CuHfF6 (R-3, rhombohedral) was studied in DFT-PBEsol, where its density equals 4.834 g/cm3, its mean nearest-neighbor separation equals 1.993 angstrom, its a-axis length equals 5.534 angstrom, its lattice constant c equals 13.83 angstrom and its avg. NN distance at the Cu site (6 neighbors) equals 2.002 angstrom.